Cu5ZnGa2 [Pmm2]; r²SCAN; net magnetization: 0.00 μ_B/atom
tetragonal CuZn2GaTe4(110) surface [I-42m]; r2SCAN+rVV10; surface formation energy: 0.47 J m⁻²
monoclinic InAlSeS [C2/c]; HSE06; theoretical direct band gap: 2.20 eV; theoretical band gap in the presence of spin-orbit coupling: 2.14 eV
orthorhombic Nb3O7F [Cmmm]; r2SCAN+rVV10; density: 5.15 g/cm3; decomposition energy (negative if stable): 13 meV/atom; cohesive energy: 6.73 eV atom⁻¹; vs observed: Nb3O7F (orthorhombic, Cmmm): density = 4.37 g/cm³ (calculated from X-ray cell)
rhombohedral NiAlSi [R-3m]; r²SCAN; net magnetization: 0.00 μ_B/atom
rhombohedral Lu2Y5N6F2 [R-3m]; r2SCAN+rVV10; elastic shear modulus: 102 GPa; modulus of elasticity: 248 GPa
orthorhombic Ba2PdSi3 [Pmm2]; r2SCAN+rVV10; V/N: 25.4 Å3/atom
orthorhombic Ba2Nb2O7 [Cmc2_1]; r2SCAN+rVV10; net magnetization: 0.00 μ_B/atom